monoclinic Al2Cu2SSe3 [C2] by GW (G₀W₀@r2SCAN) -> theoretical least direct gap 2.64 eV, theoretical band gap with spin-orbit coupling 2.63 eV, theoretical least direct gap with spin-orbit coupling 2.63 eV